Compound; System; Theory; Remark; Result
α-cristobalite SiO2(101) with 4.9 single silanols per nm²; "O atom (in Cl2HOV; bonded to H and V; donating an H bond to O) of the adsorbed product of the step O-VCl3* + H2O → O-VCl2(OH)* + HCl (earlier: VCl4 binds at O-H and loses Cl as HCl), coverage 0.61 per nm²"; PBEsol ΔSCF on r²SCAN+rVV10 geometries; "its lab check passed, but had no case like this; the product may have lower forms"; "O 1s binding energy (referenced to the vacuum level of the adsorbate-free surface, calibrated to one measured line) 537.47 eV; O 1s BE shift from the substrate signal -0.47 eV"
ZrO₂(-111) (monoclinic, hydroxylated, bridging OH at 4.5 nm⁻²); "surface O atom (bonded to 3 Zr, and to Zr of the adsorbate; 0.8 Å below the adsorbate-free surface's top heavy atom) beside intact adsorbed ZrCp(NMe2)3, 0.75 nm⁻² coverage"; PBEsol ΔSCF on r²SCAN+rVV10 geometries; "its lab check passed, but had no case like this; partly dissociated, with a bond stretched by over 18%; a bond of the surface opens"; "O 1s binding energy (referenced to the vacuum level of the adsorbate-free surface, calibrated to one measured line) 534.54 eV; O 1s BE shift from the substrate signal -0.28 eV"
hydroxylated (-111) face of monoclinic-phase HfO₂ bearing 2.3 terminal and 2.3 bridging OH groups per square nanometer; "surface O atom (bonded to Hf, and to Sn of the adsorbate; level with the adsorbate-free surface's top heavy atom) beside the adsorbed product of the step O-H* + O-Sn(NMe2)3* → (O)2Sn(NMe2)2* + HNMe2 (earlier: Sn(NMe2)4 binds at O-H and loses NMe2 as HNMe2), 0.76 nm⁻² coverage"; PBEsol ΔSCF on r²SCAN+rVV10 geometries; "its lab check passed, but had no case like this; the product may have lower forms"; "O 1s binding energy (referenced to the vacuum level of the adsorbate-free surface, calibrated to one measured line) 534.90 eV; O 1s BE shift from the substrate signal -0.44 eV"
hydroxylated (010) face of beta-Ga₂O₃ bearing 5.8 terminal and 5.8 bridging OH groups per square nanometer; "O atom (bonded to H and C; donating an H bond to O) of intact adsorbed HCOOH, 0.73 nm⁻² coverage"; r²SCAN ΔSCF on r²SCAN+rVV10 geometries; "its lab check passed, but had no case like this; partly dissociated, with a bond stretched by over 18%; at best metastable, as a reacted form is lower"; "O 1s binding energy (referenced to the vacuum level of the adsorbate-free surface, calibrated to one measured line) 538.29 eV; O 1s BE shift from the substrate signal 2.55 eV; initial-state part of BE(O 1s) − BE(substrate O 1s) 1.29 eV; O 1s XPS shift due to final-state effects, measured from the substrate's own peak 1.26 eV"
OH-terminated anatase TiO₂(001) (4.7 terminal OH nm⁻²); "surface O atom (bonded to H and Ti, and to Ti of the adsorbate; 0.4 Å above the adsorbate-free surface's top heavy atom) beside the adsorbed product of the step O-Ti(OMe)3* + H2O → O-Ti(OH)(OMe)2* + MeOH (earlier: Ti(OMe)4 monomer binds at O-H and loses OMe as MeOH), 0.78 nm⁻² coverage"; HSE06 ΔSCF on r²SCAN+rVV10 geometries; "its lab check passed, but had no case like this; the real surface's full reconstruction is left out; the product may have lower forms"; "O 1s binding energy (referenced to the vacuum level of the adsorbate-free surface, calibrated to one measured line) 537.74 eV; O 1s BE shift from the substrate signal 1.99 eV"
α-Al₂O₃(0001) after hydroxylation, with 5.1 OH/nm² in terminal and 5.1 OH/nm² in bridging positions; "O atom (bonded to H and C, and to Al of the surface; donating an H bond to O) of intact adsorbed EtOH, 0.73 nm⁻² coverage"; PBEsol ΔSCF on r²SCAN+rVV10 geometries; a bond of the surface opens; "O 1s binding energy (referenced to the vacuum level of the adsorbate-free surface, calibrated to one measured line) 539.84 eV; O 1s BE shift from the substrate signal 3.33 eV"